Calculated properties

MACE-MPA-0+D3(BJ) (machine-learned potential) run on orthorhombic calcium magnesium oxide (Ca3MgO4) (Cmmm), +0.8% uniaxial strain along [001] finished: elastic strain energy = 0.478 meV per atom, σ (uniaxial, tension positive) = 1.498 GPa
GGA-PBEsol run on orthorhombic ordered Ga0.5Al0.5As0.5Sb0.5 (Pmm2), -1.5% biaxial strain in the (001) plane finished: elastic strain energy = 3.636 meV per atom, mean in-plane normal stress in the tension-positive convention = -1.490 GPa
HSE run on Ba2ScBiO6 (R-3), -2% biaxial strain in the (0001) plane (remark: doubtful) finished: elastic strain energy = 10.86 meV per atom, mean in-plane normal stress in the tension-positive convention = -6.119 GPa
r²SCAN+D3(BJ) run on tetragonal sodium thallium niobium oxide (Na2TlNbO4) (I-42m), -2% biaxial strain in the (001) plane finished: elastic strain energy = 3.103 meV per atom, mean in-plane normal stress in the tension-positive convention = -1.462 GPa
rev-vdW-DF2 run on BSe (R-3m), +0.8% biaxial strain in the (0001) plane finished: elastic strain energy = 1.661 meV per atom, mean in-plane normal stress in the tension-positive convention = 2.076 GPa
PET-OMat-S (machine-learned potential) run on rhombohedral ordered In0.5Al0.5P0.5As0.5 (R3m), +3% biaxial strain in the (0001) plane finished: elastic strain energy = 18.63 meV per atom, mean in-plane normal stress in the tension-positive convention = 3.770 GPa
vdW-DF2 run on triclinic Ga2MgSe3Te (P1), -0.75% uniaxial strain along [010] finished: elastic strain energy = 0.147 meV per atom, σ (uniaxial, tension positive) = -0.217 GPa
r²SCAN+SOC run on orthorhombic AlKSeTe (I2_12_12_1), +1.2% uniaxial strain along [010] finished: elastic strain energy = 0.579 meV per atom, σ (uniaxial, tension positive) = 0.472 GPa
GGA-PBEsol run on cubic magnesium orthosilicate (Fd-3m), +3% biaxial strain in the (110) plane, other dimensions held finished: elastic strain energy = 21.85 meV per atom, mean in-plane normal stress in the tension-positive convention = 11.58 GPa
rVV10 run on Ge3Ga3Sb3SeS2 (P31m), +2% uniaxial strain along [11-20], other dimensions held finished: elastic strain energy = 2.668 meV per atom, σ (uniaxial, tension positive) = 1.542 GPa
rigid-ion Morse (force field) run on tetragonal BaTiO3 (P4mm), -2.4% biaxial strain in the (110) plane (remark: doubtful) finished: elastic strain energy = 16.89 meV per atom, mean in-plane normal stress in the tension-positive convention = -9.105 GPa
PET-MAD-S 1.6 (machine-learned potential) run on tetragonal magnesium zinc oxide (MgZn2O3) (I-4m2), -1.5% biaxial strain in the (110) plane finished: elastic strain energy = 1.742 meV per atom, mean in-plane normal stress in the tension-positive convention = -1.621 GPa
GGA-PBEsol run on trigonal ordered Ga0.75Al0.25P0.5As0.5 (P3m1), +1.6% uniaxial strain along [1-100] finished: elastic strain energy = 2.090 meV per atom, σ (uniaxial, tension positive) = 1.958 GPa
r²SCAN+D3(BJ) run on hcp Mg (P63/mmc), -3.6% uniaxial strain along [11-20] (remark: doubtful) finished: elastic strain energy = 6.165 meV per atom
GGA-PBEsol run on cubic barium thallium tantalum oxide (Ba2TlTaO6) (Fm-3m), -1.6% uniaxial strain along [001] finished: elastic strain energy = 2.234 meV per atom, σ (uniaxial, tension positive) = -3.048 GPa
MACE-MPA-0 (machine-learned potential) run on rhombohedral SnNa2TeO6 (R3), -1% uniaxial strain along [0001] finished: elastic strain energy = 0.353 meV per atom, σ (uniaxial, tension positive) = -0.842 GPa